GaAl12 [R-3] by r2SCAN meta-GGA -> B_0 90 GPa
dysprosium tantalate [C2/c, monoclinic] by HSE06 hybrid DFT (remark: 4f levels left out) -> calculated E_g (direct) 5.87 eV
Y7ScO12 [C2/c, monoclinic] by r2SCAN meta-GGA -> shear modulus 67 GPa, Young modulus 176 GPa
Cs6Li5AlAs2Te2Se2 [Pccm, orthorhombic] by r²SCAN+rVV10 -> density 4.31 g/cc, decomposition energy (negative if stable) 15 meV/atom, cohesive energy of the solid 2.98 eV per atom
Ba16LaCu7PaTe7O48 [Cmmm, orthorhombic] by r²SCAN+U -> E_form -2.27 eV per atom
TlLa16Ir15O48 [P-1, triclinic] by r²SCANh -> total magnetic moment per atom 0.00 Bohr magnetons per atom
Ba2LuHO3 [P4/nmm] by HSE06 hybrid DFT -> calculated E_g (direct) 4.71 eV, calculated E_gap with SO coupling 4.63 eV
δ-MoN [P63mc], (10-10) surface, slab: large by RPBE -> energy of hydrogen adsorption with the revised Perdew–Burke–Ernzerhof (RPBE) functional -0.52 eV
CaPbCdHfO6 [R3, rhombohedral], neutral oxygen vacancy (V_O), at the O-rich extreme by r2SCAN meta-GGA -> defect formation energy 2.43 eV
ScZr2Cu2 [I4/mmm, tetragonal] by a learned potential, on slabs that it relaxed and DFT didn't -> ⟨γ⟩_Wulff (MLIP-relaxed slabs, not DFT-relaxed) 1.85 J/m², relative area of the predominant {hkl} family on the equilibrium crystal shape (ECS), from MLIP-optimized slabs without DFT reoptimization 37 %, flatness of the equilibrium crystal shape from slabs relaxed with a machine-learning potential rather than DFT 1.06, elongation of the equilibrium crystal shape from slabs relaxed with a machine-learned potential rather than DFT 1, equilibrium morphology sphericity (slabs optimised by ML potential, not by DFT) 0.97
Ba4WO7 (001) [P21, monoclinic] by r2SCAN meta-GGA -> surface formation energy 0.56 J/m²
ordered Ta0.75Nb0.25 (110) [Fm-3m, cubic] by r²SCAN+rVV10 -> work function 4.87 eV
NaTaSe2 [P63/mmc, hexagonal] by HSE06 hybrid DFT -> calculated E_g (direct) 1.72 eV, calculated E_gap with SO coupling 0.88 eV
Zn3Mo2O9 (101) [P21/m, monoclinic] by r2SCAN meta-GGA -> VBM depth below vacuum 6.92 eV
Bi2OF4 [Cmcm, orthorhombic] by r²SCAN+rVV10 -> volume 14.6 Å3/atom
NiCu12Ga3 [Im-3m, cubic] by r²SCAN-L -> density 8.83 g/cc, DOS at E_F 0.38 per eV per atom
LiTl5Ag4S10 [Pc, monoclinic] by r²SCAN+rVV10 -> volume 24.9 Å3/atom
TlBi3In7SbS18 [Pm, monoclinic] by HSE06+D3 -> calculated bandgap energy 2.13 eV
Be2Sn3Se3S3Cl4 [P2/m, monoclinic] by r2SCAN meta-GGA -> E_form -0.91 eV per atom
Mg3CdSe4 [I-42m], Li on Mg's site by r²SCAN+rVV10, against HSE06's band edges -> acceptor level position above E_v 0.91 eV, ionization energy of the deepest defect level, measured from the nearer band edge 0.91 eV
PbMg2O4 [Fd-3m] by HSE06 hybrid DFT -> calculated E_g (direct) 2.12 eV, calculated E_gap with SO coupling 2.13 eV
CdB2O4 [I-4], (100) surface by r2SCAN meta-GGA -> VBM depth below vacuum 7.30 eV
Ce2Y [P6/mmm, hexagonal] by r2SCAN meta-GGA -> total magnetic moment per atom 1.00 Bohr magnetons per atom
MnBe2P2 [Pnnm, orthorhombic] by r2SCAN meta-GGA -> E_form -0.42 eV per atom